Calculated properties

Formula  Case  Method  Remark  Result
amorphous indium gallium zinc oxide with an atomic ratio of In:Ga:Zn = 2:2:1  Ga atom (neighbours O at 1.88, 1.88, 1.95, 1.99 and 2.02 Å; nearest metal Ga at 3.03 Å), defect-free quenched configuration #7  r²SCAN  not checked against measurements; a learned potential made the glass  initial-state gallium 1s core-electron binding energy minus its mean value in the film without defects -0.19 eV
amorphous form of Ga2O3  Ga atom (bonded to 4 O; to 5 O without the defect; 3.34 Å from the defect) at an O vacancy (charge 0; the missing O was bonded to 3 Ga; nearest metals Ga at 1.3 Å, Ga at 1.7 Å, Ga at 3.0 Å, Ga at 3.2 Å and Ga at 3.3 Å)  r²SCAN  not checked against measurements; a learned potential made the glass; includes a lasting rearrangement of the glass; with the core hole its sign may differ  initial-state gallium 1s core-electron binding energy minus its mean value in the film without defects 0.33 eV; initial-state contribution to the Ga 1s binding energy shift, referenced to the same atom with no defect present 0.12 eV
amorphous InGaO_x (In/Ga = 1/1)  Ga atom (bonded to 4 O; 3.25 Å from the defect) at an O vacancy (charge +2; the missing O was bonded to 3 In; nearest metals In at 1.9 Å, In at 2.3 Å, In at 2.4 Å, In at 3.1 Å and Ga at 3.2 Å)  r²SCAN  not checked against measurements; a learned potential made the glass; without the cell's charged background, about 0.2 eV higher per unit of positive charge; with the core hole its sign may differ  initial-state gallium 1s core-electron binding energy minus its mean value in the film without defects -0.11 eV; initial-state contribution to the Ga 1s binding energy shift, referenced to the same atom with no defect present 0.10 eV
a-InGaZnO4 at a low density of 5.24 g/cm³  Ga atom (bonded to 3 O; to 4 O without the defect; 2.76 Å from the defect) at an O vacancy (charge +2; the missing O was bonded to 2 Ga and 1 Zn; nearest metals Ga at 2.3 Å, Ga at 2.8 Å, Zn at 3.4 Å and In at 4.0 Å)  r²SCAN  not checked against measurements; a learned potential made the glass; without the cell's charged background, about 0.2 eV higher per unit of positive charge; with the core hole its sign may differ  initial-state gallium 1s core-electron binding energy minus its mean value in the film without defects 0.80 eV; initial-state contribution to the Ga 1s binding energy shift, referenced to the same atom with no defect present 0.95 eV
amorphous In-Ga-Zn oxide (In:Ga:Zn = 1:3:6)  Ga atom (neighbours O at 1.85, 1.88 and 1.96 Å; H at 1.55 Å; nearest metal Zn at 2.75 Å; 1.55 Å from the defect) at an O vacancy holding two H (charge 0; as two H on metals; the missing O was bonded to 1 Ga and 3 Zn; nearest metals Zn at 2.0 Å, Zn at 2.1 Å, Ga at 2.6 Å, Zn at 2.8 Å and Zn at 3.3 Å)  r²SCAN  not checked against measurements; a learned potential made the glass; with the core hole its sign may differ  initial-state gallium 1s core-electron binding energy minus its mean value in the film without defects 0.65 eV; initial-state contribution to the Ga 1s binding energy shift, referenced to the same atom with no defect present 0.34 eV
amorphous GaZnO_x (Ga/Zn = 1/1)  Ga atom (with a share of the trapped electrons; neighbours O at 1.88, 1.90 and 1.98 Å; nearest metal Zn at 2.33 Å; 4.4 Å from the defect) at interstitial H (charge -1; as a hydroxyl; nearest metals Zn at 2.3 Å, Ga at 2.3 Å, Ga at 2.5 Å, Ga at 3.2 Å and Zn at 3.3 Å)  r²SCAN  not checked against measurements; a learned potential made the glass; it may ionize in a larger cell; metals trap two of the electrons, and in HSE06 such forms are almost never as stable as charge +1; includes a lasting rearrangement of the glass; without the cell's charged background, about 0.2 eV higher per unit of positive charge; with the core hole its sign may differ  initial-state gallium 1s core-electron binding energy minus its mean value in the film without defects -0.43 eV; initial-state contribution to the Ga 1s binding energy shift, referenced to the same atom with no defect present -1.00 eV
amorphous GaZnO_x (Ga/Zn = 2/1)  Ga atom (with a share of the trapped electrons; neighbours O at 1.85, 1.87 and 1.98 Å; nearest metal Ga at 2.60 Å; 1.66 Å from the defect) at an O vacancy (charge 0; the missing O was bonded to 2 Ga and 1 Zn; nearest metals Ga at 1.5 Å, Ga at 1.7 Å, Zn at 2.2 Å, Ga at 3.2 Å and Ga at 3.3 Å)  r²SCAN  not checked against measurements; a learned potential made the glass; with the core hole its sign may differ  initial-state gallium 1s core-electron binding energy minus its mean value in the film without defects 0.15 eV; initial-state contribution to the Ga 1s binding energy shift, referenced to the same atom with no defect present 0.14 eV
amorphous indium gallium zinc oxide with an atomic ratio of In:Ga:Zn = 2:1:2  Ga atom (bonded to 4 O; to 5 O without the defect; 2.37 Å from the defect) at an O vacancy holding two H (charge +2; as one H on metal and a hydroxyl; the missing O was bonded to 2 In, 1 Ga and 1 Zn; nearest metals Zn at 1.9 Å, In at 2.2 Å, Ga at 2.4 Å, In at 2.6 Å and Zn at 3.2 Å)  r²SCAN  not checked against measurements; a learned potential made the glass; without the cell's charged background, about 0.2 eV higher per unit of positive charge; with the core hole its sign may differ  initial-state gallium 1s core-electron binding energy minus its mean value in the film without defects 0.02 eV; initial-state contribution to the Ga 1s binding energy shift, referenced to the same atom with no defect present 0.17 eV
amorphous GaZnO_x (Ga/Zn = 1/2)  Ga atom (bonded to 4 O; to 5 O without the defect; 3.77 Å from the defect) at interstitial H (charge -1; as H on metal; nearest metals Zn at 1.6 Å, Zn at 1.6 Å, Zn at 2.6 Å, Zn at 2.8 Å and Zn at 3.5 Å)  r²SCAN  not checked against measurements; a learned potential made the glass; usually not the lowest form at this charge; includes a lasting rearrangement of the glass; without the cell's charged background, about 0.2 eV higher per unit of positive charge; with the core hole its sign may differ  initial-state gallium 1s core-electron binding energy minus its mean value in the film without defects 0.11 eV; initial-state contribution to the Ga 1s binding energy shift, referenced to the same atom with no defect present -0.03 eV
amorphous In-Ga-Zn oxide (In:Ga:Zn = 2:3:1)  Ga atom (bonded to 4 O; 2.52 Å from the defect) at an O vacancy (charge +2; the missing O was bonded to 1 In and 2 Ga; nearest metals In at 2.1 Å, Ga at 2.3 Å, Ga at 2.5 Å, Ga at 2.6 Å and Ga at 3.5 Å)  r²SCAN  not checked against measurements; a learned potential made the glass; without the cell's charged background, about 0.2 eV higher per unit of positive charge; with the core hole its sign may differ  initial-state gallium 1s core-electron binding energy minus its mean value in the film without defects 0.27 eV; initial-state contribution to the Ga 1s binding energy shift, referenced to the same atom with no defect present 0.28 eV
amorphous indium gallium zinc oxide with an atomic ratio of In:Ga:Zn = 1:4:1  Ga atom (bonded to 4 O; 3.53 Å from the defect) at an O vacancy holding one H (charge -1; as H on metal; the missing O was bonded to 3 Ga; nearest metals Ga at 1.8 Å, Ga at 2.2 Å, Ga at 2.4 Å, Ga at 2.8 Å and Zn at 3.2 Å)  r²SCAN  not checked against measurements; a learned potential made the glass; it may ionize in a larger cell; metals trap two of the electrons, and in HSE06 such forms are almost never as stable as charge +1; without the cell's charged background, about 0.2 eV higher per unit of positive charge; with the core hole its sign may differ  initial-state gallium 1s core-electron binding energy minus its mean value in the film without defects 0.05 eV; initial-state contribution to the Ga 1s binding energy shift, referenced to the same atom with no defect present -0.16 eV
amorphous indium gallium zinc oxide with an atomic ratio of In:Ga:Zn = 1:3:2  Ga atom (bonded to 4 O; 1.90 Å from the defect) at an O vacancy (charge +2; the missing O was bonded to 3 Ga; nearest metals Ga at 1.7 Å, Ga at 1.9 Å, Zn at 3.1 Å, Zn at 3.3 Å and Ga at 3.4 Å)  r²SCAN  not checked against measurements; a learned potential made the glass; includes a lasting rearrangement of the glass; without the cell's charged background, about 0.2 eV higher per unit of positive charge; with the core hole its sign may differ  initial-state gallium 1s core-electron binding energy minus its mean value in the film without defects -0.17 eV; initial-state contribution to the Ga 1s binding energy shift, referenced to the same atom with no defect present -0.51 eV